Crystal, Space group, System, Functional, Remark, Result
C, "Fd-3m, No. 227", "compression ∥ [110], all other σij = 0", r²SCAN, -, "lowest phonon frequency (over a small supercell's wavevectors without the translations, negative if imaginary, at 22% compressive strain) 15.21 THz"
beta-Si3N4, -, "point defect As_{Si}, charge -2, spin 1/2, about C1 symmetry, nucleus: Si with 4 N at 1.70 to 1.76 Å, 2.91 Å from the atom with the most spin", DD-PBE0 on HSE06 geometries, this charge is never the stable one, net spin on the atom (in its Voronoi cell) 0.013 electrons
a-SiO2 (4.1 OH/nm²) after the reaction O-H* + Ru(tmm)(CO)3 → O-Ru(CO)3(tmm·H)*, -, "reaction Ru(CO)3(tmm·H)* + H2 → RuH(CO)3(tmm·H)* + H* (with that H on an atom that held the fragment), 1.45 nm² surface unit cell, gas-phase pressure of 10 Pa", transition-state theory on optB88-vdW//r²SCAN+rVV10, "not checked against measurements; a by-product's leaving isn't counted; a product has no bond to the surface, and might desorb; one patch of a glass that a learned potential made; other bonds change too; the product can fall back, so it assumes a further step that takes 1 s; the slab has a lower form; with estimated vibrations", "log10 of the net rate per site in s⁻¹, ignoring competing reactions (150 °C) -12.1; log10 of the net rate per site in s⁻¹, ignoring competing reactions (250 °C) -9.3; log10 of the net rate per site in s⁻¹, ignoring competing reactions (350 °C) -8.9; log10 of the net rate per site in s⁻¹, ignoring competing reactions (450 °C) -9.2"
gas-phase ion-pair dissociation e⁻ + CFCl2I → CFClI⁺ + Cl⁻ + e⁻, -, -, B2GP-PLYP-D3(BJ)//ωB97X-D3(BJ), not checked against measurements, thermochemical threshold energy at 0 K 7.41 eV
gas-phase dissociation Ir(OAc)3⁺ → Ir(OAc)2 + OAc⁺ (rearranged), -, -, ωB97M-V//ωB97X-D3(BJ), not checked against measurements, dissociation energy at 0 K 3.05 eV
gas-phase dissociation AlMe2(CH2tBu) → AlMe(CH2tBu) + CH3, -, -, B2GP-PLYP-D3(BJ)//ωB97X-D3(BJ), not checked against measurements, bond dissociation energy at 0 K 3.43 eV
*Si2H6 → *SiH3SiH2 + *H on Rh(111) predosed with chlorine to 6.0 atoms nm⁻², -, slab area 1.01 × 10⁻¹⁴ cm² per cell, r²SCAN+rVV10//rev-vdW-DF2, the same calculation in rev-vdW-DF2 missed its lab check on clean surfaces' barriers; a bond is so stretched that an adsorbate may be little more than its pieces; an adsorbed state may be short-lived; the saddle has no imaginary mode on a rigid slab; the saddle is mainly another motion than the bond's breaking; the slab's lower magnetic state isn't used, reverse activation barrier from the separately adsorbed products 3.55 eV
an isolated pair of neutral Nb and Pd atoms, -, lowest electronic state found, scalar-relativistic r²SCAN, -, energy of the next electron configuration found above the lowest (1.5 Å apart) 0.63 eV; energy of the next electron configuration found above the lowest (1.6 Å apart) 0.66 eV; energy of the next electron configuration found above the lowest (1.8 Å apart) 0.37 eV; energy of the next electron configuration found above the lowest (2 Å apart) 0.17 eV; energy of the next electron configuration found above the lowest (2.2 Å apart) 0.10 eV
wurtzite AlN with Mg on 8.33% of the cation sites and Ti on 8.33% of the cation sites, -, "(0001) film at 0% biaxial strain, one quasi-random Al40Mg4Ti4N48 cell", r²SCAN+rVV10, not checked against measurements, lattice constant a 3.147 Å; lattice constant c 4.979 Å
Si, -, "point defect Ge_{i}, charge +1, spin 1/2, about C3v symmetry, nucleus: Si with 4 Si at 2.38 to 2.40 Å and 1 Ge at 2.71 Å, 2.71 Å from the atom with the most spin", HSE06, this charge is never the stable one; probably depends on the cell's size, net spin on the atom (in its Voronoi cell) 0.023 electrons; net s spin on the atom (in its PAW sphere) 0.013 electrons; net p spin on the atom (in its PAW sphere) -0.001 electrons; net d spin on the atom (in its PAW sphere) 0.003 electrons
hydroxylated wurtzite ZnO(0001) (5.6 bridging OH/nm²), -, surface O atom (bonded to 4 Zn; 1.7 Å below the surface's top heavy atom; one of 6 alike), HSE06 ΔSCF on r²SCAN+rVV10 geometries, the slab has an unscreened polarization field; the slab's own field lowers the top's lines by roughly 0.2 eV against the substrate's, core-level O 1s binding-energy shift (relative to the substrate's own line) 0.06 eV
gas-phase EI fragmentation CH3Cl + e⁻ → [CH2Cl]⁺ + H + 2e⁻, -, -, B2GP-PLYP-D3(BJ)//ωB97X-D3(BJ), this method's mean absolute error is over its lab check's limit, thermochemical threshold energy at 0 K 12.83 eV
reaction W((CH3)3CN)(N(CH3)2)* → W((CH3)3CN)* + N(CH3)2* on W(110), -, -, harmonic transition-state theory on r²SCAN+rVV10//rev-vdW-DF2, the same calculation in rev-vdW-DF2 missed its lab check on barriers, log10 of the forward rate constant in s⁻¹ (200 °C) -0.4; log10 of the forward rate constant in s⁻¹ (300 °C) 2.0; log10 of the forward rate constant in s⁻¹ (400 °C) 3.6
"Cl-covered Si(001)-2×1, with one Ge atom just under the site", -, "reaction SiCl2(g) + Cl* → SiCl3* (insertion in a surface bond) at a surface Si atom, 2.36 nm² cell", r²SCAN+rVV10, -, zero-point correction to the activation barrier (from the adsorbed state) 0.00 eV; zero-point correction to the transition-state energy (relative to the separated reactants) 0.02 eV; zero-point correction to the adsorption energy before reaction 0.01 eV; zero-point correction to the reaction energy (from the separated reactants to the product) 0.07 eV
"amorphous mixed oxide of indium, gallium and zinc in the atomic proportions 10:1:1", -, "O atom (neighbours In at 2.01 Å (which has 5 O), Ga at 2.04 Å (5 O), In at 2.12 Å (6 O), In at 2.20 Å (5 O)), defect-free quenched configuration #3, spectral broadening 1 eV, measured ZnO peak used as the energy calibration standard", r²SCAN with a full core hole, such values missed their lab check; a learned potential made the glass, onset of the O K-edge absorption (where the cross-section reaches 0.25 Mb) 531.91 eV; centroid of the O K-edge absorption (over 528 to 548 eV) 538.93 eV; peak energy of the O K-edge absorption (1st of 2 peaks) 533.3 eV; peak energy of the O K-edge absorption (2nd of 2 peaks) 539.5 eV
interstitial F in amorphous Ga-Zn oxide (Ga:Zn = 1:5), -, "at a site where it rests at charge -1 as a fluoride ion, with F bonded to Zn at 1.98 Å, Zn at 2.14 Å, Zn at 2.49 Å, Fermi level at the conduction band minimum, against ½F2", r²SCAN, a learned potential made the glass; not checked against measurements; one site in one model, formation energy (charge -1) -3.55 eV
elementary step CHCC* + * → CH* + C2* on Ru(0001), -, -, harmonic transition-state theory on RPBE//rev-vdW-DF2, -, "log10 of the forward rate constant in s⁻¹ (200 °C) 2.3; log10 of the forward rate constant in s⁻¹ (300 °C) 4.1; log10 of the forward rate constant in s⁻¹ (400 °C) 5.4; log10 of the backward rate constant in s⁻¹ (300 °C, per site at unit coverages) 2.3"
reaction Cu(acac)2* → Cu(CH3C(O)CHC(CH2)O)(acac)* + H* on Al-terminated θ-CuAl2(001) precovered with 2.7 C2H5 per nm², -, "1.83 nm² cell, acac: acetylacetonate", r²SCAN+rVV10//rev-vdW-DF2, the same calculation in rev-vdW-DF2 missed its lab check on clean surfaces' barriers; the surface itself rearranges; a bond is so stretched that an adsorbate may be little more than its pieces; it may split as it lands, activation barrier from the adsorbed reactant 0.85 eV
pristine CoSi2(111) terminated by a complete Si–Co–Si triple layer, -, "O atom (in CO; bonded to C) of reacted Co(CO)3(NO) (split into C2CoNO3 (on Co and Si) and CO (on Co)), adsorbed at a surface density of 0.91 × 10¹⁴ per cm²", PBEsol ΔSCF on r²SCAN+rVV10 geometries, "its lab check passed, but had no case like this; other products may be lower", "core-level O 1s binding energy (from the Fermi level, calibrated to one measured line) 532.05 eV"
zinc-blende GaSb, F-43m, "W on Ga's site, in the growth that favours it most, with chemical potentials relative to the elements of 0 eV for W and -0.42 eV for Ga", r²SCAN+rVV10 with HSE06 band edges, an unsure finite-size correction; not checked against measurements, formation energy with Fermi level at valence band top (charge +1) 3.10 eV; formation energy with Fermi level at valence band top (charge 0) 3.56 eV; formation energy with Fermi level at valence band top (charge -1) 4.28 eV; formation energy with Fermi level in mid gap 3.54 eV
Ga vacancy with added H near the interface of amorphous SiO2 on amorphous InGaZnO4 (model 2), -, "within non-crystalline InGaZnO4, 2.4 Å from interface no. 1", r²SCAN, one site in one model; includes a wider rearrangement of the stack; not checked against measurements, binding energy (positive if bound) relative to a free H atom (charge -2 before and after) 4.55 eV; binding energy (positive if bound) relative to a free H atom (Fermi level at the VBM of amorphous InGaZnO4) 4.76 eV
amorphous InGaO_x (In/Ga = 3/1), -, "Ga atom (bonded to 5 O; to 4 O without the defect; 3.87 Å from the defect) at interstitial H (charge -1; as H on metal; nearest metals In at 1.8 Å, In at 1.9 Å, Ga at 2.8 Å, Ga at 3.0 Å and Ga at 3.7 Å)", r²SCAN, such values missed their lab check; a learned potential made the glass; usually not the lowest form at this charge, quadrupole coupling C_Q of ⁷¹Ga -17.5 MHz; field-gradient asymmetry η 0.59
gaseous IrCl3(NH2), -, name: amidotrichloroiridium, B2GP-PLYP-D3(BJ)//ωB97X-D3(BJ), not checked against measurements; spin-contaminated; a ground state's spin is unsure, adiabatic electron affinity 3.87 eV
corundum (Al2O3), -, "V_{O}–H_{i}, charge +1, C2 symmetry, local vibrational mode: the highest of 3", HSE06 at r²SCAN's lattice, the H fills the vacancy, harmonic wavenumber 1264 cm-1